First-principles data

| compound | functional | remark | result |
|---|---|---|---|
| amorphous Hf0.8La0.2O1.9 on Ge | r²SCAN with hybrid band edges, after melting in r²SCAN | this method failed its lab check | conduction band offset (insulator relative to the semiconductor) 2.827 eV; valence band offset (semiconductor relative to the insulator) 2.778 eV |
| Zr2Pd/AlN(000-1) interface | r²SCAN | - | specific interface energy γ_i 1.59 J/m2 |
| Cmcm TaB(010) on Fm-3m TiN(100) | r²SCAN+rVV10 | - | work of separation per unit area 2.81 J/m2; shortest distance across the interface 2.25 Å; V_CPD 1.68 eV |
| NiPt on amorphous HfO2 | r²SCAN | a learned potential made the glass | work function of the metal surface exposed by separating the interface 4.743 eV; work of separation W_sep without relaxation 1.845 J/m2 |
| hexagonal CdS(10-10)/trigonal Nd2O2Se(0001) | r²SCAN+rVV10 | - | work of separation per unit area 0.93 J/m2; shortest distance across the interface 2.26 Å; interface dipole 1.48 eV |
| InAs0.0625P0.9375/In0.75Ga0.25P on InP(001) | HSE06 with spin–orbit coupling | - | conduction band offset (second layer relative to the first layer) 0.071 eV; valence band offset (first layer relative to the second layer) -0.043 eV; calculated E_g(first layer) 1.309 eV; calculated E_g(second layer) 1.337 eV |
| In0.1875Al0.625Ga0.1875P/InAlP (In content 25%) (substrate: GaAs(001)) | HSE06 with spin–orbit coupling | - | conduction band offset (second layer relative to the first layer) -0.036 eV; valence band offset (first layer relative to the second layer) 0.084 eV; calculated E_g(first layer) 2.001 eV; calculated E_g(second layer) 2.049 eV |
| MoSeS on MoS2 | r²SCAN+rVV10 with HSE06 band edges | - | conduction band offset (top layer relative to the bottom layer) -0.198 eV |
| Fe3Pt on 4H-SiC(0001) | r²SCAN with HSE06 band edges | this method failed its lab check | barrier height Φ_Bn 1.48 eV; barrier height Φ_Bp 1.66 eV |
| Pd(100)/single-layer PtSe2 contact | r²SCAN+rVV10 | - | ideal work of separation (unrelaxed) 1.827 J/m2; interlayer distance 2.146 Å; contact work function 5.166 eV; vacuum level change (sheet-covered minus bare surface) -0.077 eV |
| α-CaF2(111) deposited on palmierite-type Ba3P2O8(0001) | r²SCAN+rVV10 with HSE06 band edges | - | valence band offset (film relative to the substrate) -4.29 eV; conduction band offset (film relative to the substrate) -1.85 eV |
| VNi2Ga/InAlAs2(110) interface | r²SCAN with HSE06 band edges | this method failed its lab check | barrier height Φ_Bn 0.39 eV; barrier height Φ_Bp 0.97 eV |